Crystal, System, Functional, Remark, Result
α-quartz SiO2(10-10) with a vicinal silanol density of 7.6 nm⁻², "etch step (*O)3Si(OH) + HF(g) + NH3(g) → (*O)2SiF(OH) + *OH + NH3(g) (HF breaking the Si-O back bond, with NH3 as the proton's relay), 1.31 nm² cell", r²SCAN+rVV10, this method missed its lab check on barriers; a higher saddle may lie on the way; a proton is already shared or passed in the adsorbed state, activation barrier (from the adsorbed state) 1.77 eV
"Ge(110), with one H on each top Ge atom", "etch step (*Ge)(*GeH)Ge(OH)2 + H2O(g) + H2O(g) → (*Ge)Ge(OH)3 + *GeH2 + H2O(g) (H2O breaking the Ge-Ge chain bond, with a second H2O as the proton's relay; once the site has reacted with 1 H2O), 1.36 nm² cell", r²SCAN+rVV10, this method missed its lab check on barriers; a higher saddle may lie on the way; the saddle covers only a later part of the step, activation barrier (from the adsorbed state) 1.84 eV; transition-state energy (relative to the separated reactants) 0.82 eV
bare Si(111)-(2×2) surface with adatoms, "reaction Si(SiH3)4(g) → Si(SiH3)3* + SiH3* (dissociative adsorption; Si(SiH3)3 goes to the Si adatom and SiH3 to the Si rest atom) at an adatom and the nearest rest atom (bare Si and bare Si), 1.54 nm² cell", RPBE//r²SCAN+rVV10, r2SCAN+rVV10 missed its lab check on barriers, activation barrier (from the adsorbed state) 0.36 eV; transition-state energy (relative to the separated reactants) 0.71 eV; reverse barrier 2.06 eV; overall barrier (largest rise from any state to a later one) 0.71 eV